Simulation summary

| compound | space group | case | method | result | experiment |
|---|---|---|---|---|---|
| (001)-oriented NiTi2S4 surface | C2/m | - | r²SCAN | surface energy per unit area 0.53 J m-2 | - |
| ordered Cd0.125Zn0.875Se | F-43m | - | HSE | calculated band gap Eg 2.15 eV | - |
| CuTiO3 | P-1 | - | r2SCAN+U | E_f -2.27 eV atom⁻¹ | - |
| Cu6Ga6Te5Se7 | P1 | - | r2SCAN+rVV10 | E_f -0.44 eV atom⁻¹ | - |
| (1-20)-oriented CsRbPbS3 surface | P-1 | - | r²SCAN | surface energy per unit area 0.13 J m-2 | - |
| (010)-oriented Li2FeAlO4 surface | Pc | - | r2SCAN+U | surface energy per unit area 1.50 J m-2 | - |
| Cu2Cr3IrSe8 | P4332 | - | r²SCAN | ρ 6.61 g/cm³; energy above the convex hull of competing phases 5 meV per atom; crystal binding energy relative to isolated atoms 3.88 eV atom⁻¹; DOS at EF 0.38 per eV per atom | - |
| HfGaGe | Cmcm | - | r²SCAN | E_f -0.50 eV atom⁻¹ | - |
| Ca3N2 (tricalcium dinitride) | C2/m | - | r²SCAN | E_f -0.86 eV atom⁻¹ | Ca3N2 (Ia-3): formation enthalpy -0.9106 eV/atom (single crystal, 298 K) |
| (21-30)-oriented YZrRe4 surface | P63mc | - | r²SCAN | E_vac − EF 3.78 eV | - |
| LiCuCdSiSe2S2 | C2 | - | HSE | calculated min. direct gap 2.76 eV; calculated band gap with SOC 2.74 eV | - |
| YPtIn | P-62m | - | r²SCAN | ρ 10.18 g/cm³; energy above the convex hull of competing phases -72 meV per atom; crystal binding energy relative to isolated atoms 5.19 eV atom⁻¹; DOS at EF 0.81 per eV per atom | - |
| Pt5In3 | R3m | - | r²SCAN | E_f -0.52 eV atom⁻¹ | - |
| NiPd2AlSi2 | Pnma | neutral point defect Va_Ni | r²SCAN | vacancy-induced Δμ_tot 0.00 μB | - |
| CuGaSnS4 | I-4 | - | HSE | E_f -0.58 eV atom⁻¹ | - |
| KTmZrSe4 | P21/c | - | r2SCAN+rVV10 | volume 26.3 Å³ per atom | - |
| wadsleyite (dimagnesium silicate) | - | - | r²SCAN | magnetization M 0.00 μ_B/atom | - |
| Sc2SeS2 | Immm | - | HSE | calculated band gap Eg 2.14 eV | - |
| Al2GeS4 | P-3m1 | element: S, face: (0 0 1) | r2SCAN+D4 | energy to create one sulfur vacancy on a crystal facet 4.55 eV | - |
| Ga2TaSbO8 | C2/c | - | r²SCAN | volume 10.6 Å³ per atom | - |
| Cs12Cd6Te11 | Cm | - | r2SCAN+rVV10 | shear modulus 4 GPa; tensile modulus 11 GPa | - |
| ZnMo2O4 | Pbcm | - | r2SCAN+U | largest local moment 1.72 μB; saturation magnetic polarisation Js 0.00 T; min(E_non-FM) − EFM -134.4 meV per magnetic atom | - |
| Zr2BiN | P63/mmc | - | r²SCAN | ρ 9.24 g/cm³; energy above the convex hull of competing phases 141 meV per atom; crystal binding energy relative to isolated atoms 5.69 eV atom⁻¹; DOS at EF 0.42 per eV per atom | - |
| Ba2Pd3Ag14 | R-3m | - | r²SCAN | volume 20.0 Å³ per atom | - |